Simulation summary

compound & system & theory & remark & result \\
\hline
amorphous InGaZnO$_{4}$ cooled from the melt at 3 K/ps & Ga atom (bonded to 4 O; 3.65 Å from the defect) at an O vacancy (charge 0; the missing O was bonded to 2 Ga and 2 Zn; nearest metals Ga at 1.5 Å, Zn at 1.8 Å, Zn at 1.9 Å, Ga at 2.4 Å and Zn at 3.5 Å) & LAK on r²SCAN geometries & such values missed their lab check; a learned potential made the glass & C_Q(⁷¹Ga) 4.2 MHz \\
Ga$_{2}$O$_{3}$ in the amorphous state & Ga atom (bonded to 5 O; to 4 O without the defect; 2.91 Å from the defect) at interstitial H (charge -1; as H on metal; nearest metals Ga at 1.5 Å, Ga at 1.9 Å, Ga at 2.9 Å, Ga at 3.2 Å and Ga at 3.3 Å) & DFT (r2SCAN) & such values missed their lab check; a learned potential made the glass; usually not the lowest form at this charge & C_Q(⁷¹Ga) 11.4 MHz; electric-field-gradient (EFG) asymmetry η 0.24 \\